Calculated properties

Compound, Space group, System, Theory, Remark, Result
B1 hafnium carbide, -, "Li replacing Hf, 1 in 16", r²SCAN-L, -, density of states within about 0.4 eV of the Fermi energy 0.252 states/eV per atom
Al6P2As3Sb, Pm, "S substituting for P (site 2 of 2), 1 in 8", r2SCAN, -, length of lattice vector a 5.644 Å; unit-cell edge length b 4.035 Å; c-axis length 12.10 Å; ⟨d⟩ from the doped site to its 4 NNs 2.467 Å; lattice volume change on a per-atom basis -0.305 %
(11-20)-oriented SrNbO3 surface, R-3c, 5.7 Å film, r2SCAN, -, density of states within about 0.2 eV of the Fermi energy 0.586 states/eV per atom
RbSbF3Br, P-1, "(010) surface, 6.8 Å film", HISS, -, calculated minimum direct energy gap 5.607 eV
Hf10PtSb5, C2, "neutral Sb-site vacancy (next to 10 Hf), 32-atom cell, from the pure elements", HSE06, doubtful: it includes the strain energy of another functional's geometry, defect formation enthalpy ΔH_f 4.32 eV
K2FeRuO6, R3m, -, LDA, -, density of states within about 0.4 eV of the Fermi energy 0.319 states/eV per atom; spin polarisation near the Fermi level -9.94 %; largest on-site spin moment 1.089 Bohr magnetons
NaRhS2, P-3m1, -, MACE-MPA-0 (machine-learned potential), -, bulk modulus B 46 GPa
Zr8CN2, C2/m, -, PBEsol, -, cell volume per atom 17.4 A^3/atom
HgAt2, P42/nmc, "Li substituting for Hg, 1 in 8", r²SCAN+D3(BJ), -, length of lattice vector a 4.476 Å; c-axis length 12.79 Å; ⟨d⟩ from the doped site to its 4 NNs 2.825 Å; lattice volume change on a per-atom basis -2.380 %
2H-NbS2, P63/mmc, "Gd substituting for Nb, 1 in 8", PET-OMat-S (machine-learned potential), doubtful: it includes the strain energy of another functional's geometry, ΔE_sub 0.31 eV
Sc3Mn2PdGe3, Amm2, "neutral Ge-on-Pd antisite, 36-atom cell, from the pure elements", PBEsol, not the ground state, defect formation enthalpy ΔH_f 1.06 eV
Ba2Pt3CuGe4, C222, "Co replacing Pt (4-fold site), 1 in 9", r2SCAN, -, ΔE_sub 1.77 eV
Ti2HfNb2C5, R3m, "neutral Hf vacancy, 40-atom cell, from the pure elements", PET-OMAD-S (machine-learned potential), doubtful: the cell's symmetry or starting geometry may have kept it from a lower structure, defect formation enthalpy ΔH_f 7.84 eV
(10-11)-oriented V6WO12 surface, R-3, 11.2 Å film, r2SCAN, -, mean nearest-neighbor separation 1.907 Å; slab thickness between the outermost nuclei 10.38 Å; smallest interatomic separation 1.735 Å
ordered Hf0.25Ti0.75O2, Cm, "neutral O-site vacancy (site 1 of 8), 36-atom cell", r2SCAN, -, mean outward relaxation of the nearest neighbours around the defect 0.229 Å; maximum displacement of a host atom from its unrelaxed position 0.424 Å
β1-trinickel silicide, -, "Pd replacing Ni, 1 in 24", r2SCAN, -, length of lattice vector a 3.483 Å; ⟨d⟩ from the doped site to its 12 NNs 2.518 Å; lattice volume change on a per-atom basis 1.637 %